Calculated properties

With r²SCAN + SOC, we obtain for RbSrNbO<sub>4</sub> (space group #11) a VB spin splitting of 0.00 meV, an α (VB spin splitting) of 0.00 eV Å, a spin splitting of the conduction band of 0.00 meV and a spin-splitting coefficient α for conduction electrons of 0.00 eV Å.